First-principles data

Formula	Space group	Functional	⟨V_Bader⟩(In) [Å^3]	⟨V_Bader⟩(I) [Å^3]
InI2	Pnna	r2SCAN+rVV10	26.4	49.8